DFT results

r²SCAN+rVV10 on rev-vdW-DF2 geometries predicts that an ordered monolayer of the carboxylic acid C13H26O2 (R-COOH → RCOO* + H*, R = dodecyl, H* on a surface anion) on uncoated hexagonal La2O3 (0001) (remark: not checked against measurements; a small difference, which magnifies errors; at one density or more, includes a rearrangement of the surface) has an energy change per molecule added on taking the packing density from 2.99 to 3.74 per nm² (negative if energy is released) of -3.8 eV and an energy change per molecule added on taking the packing density from 3.74 to 4.99 per nm² (negative if energy is released) of -1.7 eV.

r²SCAN+rVV10 on rev-vdW-DF2 geometries gives an ordered monolayer of the thiol C11H22S (R-SH → RS* + H*, R = undec-10-enyl, H* on a surface anion) on bare rutile TiO2(110) (remark: not checked against measurements; sensitive to the slab's thickness; a small difference, which magnifies errors; at one density or more, not every molecule is bonded to the surface; at one density or more, protons moved, so the layer isn't quite the equation's product) an energy change per molecule added on taking the packing density from 3.49 to 5.23 per nm² (negative if energy is released) of -0.9 eV.

r²SCAN+rVV10 on rev-vdW-DF2 geometries gives an ordered monolayer of the sulfonic acid C12H26O3S (R-SO3H → RSO3* + H*, R = dodecyl, H* on a surface anion) on adsorbate-free rutile-type GeO2(110) (remark: not checked against measurements; sensitive to the slab's thickness; a small difference, which magnifies errors) an energy change per molecule added on taking the packing density from 2.80 to 3.74 per nm² (negative if energy is released) of -2.3 eV.

r²SCAN+rVV10 on rev-vdW-DF2 geometries predicts that an ordered monolayer of the phosphonic acid C8H19O3P (R-PO(OH)2 → RPO3* + H2, R = octyl) on bare RuAl(110) (remark: not checked against measurements; r2SCAN+rVV10's magnetism here may be an artefact; a small difference, which magnifies errors; at one density or more, the molecules pull a cation off the surface, and may etch it) has an energy change per molecule added on taking the packing density from 3.19 to 3.99 per nm² (negative if energy is released) of 0.7 eV.

optB88-vdW on rev-vdW-DF2 geometries predicts that an ordered monolayer of the thiol C6H6S (R-SH → RS* + H*, R = phenyl, H* on a surface anion) on bare tetragonal SrTiO3(001), SrO-ended (remark: not checked against measurements; a small difference, which magnifies errors; at one density or more, protons moved, so the layer isn't quite the equation's product) has an energy change per molecule added on taking the packing density from 3.30 to 4.95 per nm² (negative if energy is released) of -1.2 eV.

rev-vdW-DF2 gives an ordered monolayer of the phosphonic acid C6H7O3P (R-PO(OH)2 → RPO3H* + H*, R = phenyl, H* on a surface anion) on bare monoclinic ZrO2(001) (remark: not checked against measurements; the surface may rebuild to a lower form; a small difference, which magnifies errors; at one density or more, includes a rearrangement of the surface; at one density or more, protons moved, so the layer isn't quite the equation's product) an energy change per molecule added on taking the packing density from 2.48 to 3.73 per nm² (negative if energy is released) of -2.8 eV.

optB88-vdW on rev-vdW-DF2 geometries predicts that an ordered monolayer of the amine C4H11N (R-NH2 → RNH2*, R = butyl) on unpassivated tetragonal W2N(001) slab with the β-Mo2N structure (remark: not checked against measurements; the uncoated surface has a lower, rebuilt form; a small difference, which magnifies errors) has an energy change per molecule added on taking the packing density from 3.64 to 5.46 per nm² (negative if energy is released) of -1.6 eV.

optB88-vdW on rev-vdW-DF2 geometries predicts that an ordered monolayer of the phosphonic acid C10H6F17O3P (R-PO(OH)2 → RPO3H* + ½ H2, R = 1H,1H,2H,2H-perfluorodecyl) on bare Pt(111) (remark: not checked against measurements; a small difference, which magnifies errors) has an energy change per molecule added on taking the packing density from 2.50 to 3.00 per nm² (negative if energy is released) of -2.6 eV and an energy change per molecule added on taking the packing density from 3.00 to 3.75 per nm² (negative if energy is released) of -2.0 eV.

BEEF-vdW on rev-vdW-DF2 geometries gives an ordered monolayer of the thiol C7H8S (R-SH → RS* + ½ H2, R = benzyl) on bare Rh(111) substrate (remark: not checked against measurements; a small difference, which magnifies errors) an energy change per molecule added on taking the packing density from 3.22 to 4.02 per nm² (negative if energy is released) of -1.9 eV and an energy change per molecule added on taking the packing density from 4.02 to 4.60 per nm² (negative if energy is released) of 0.0 eV.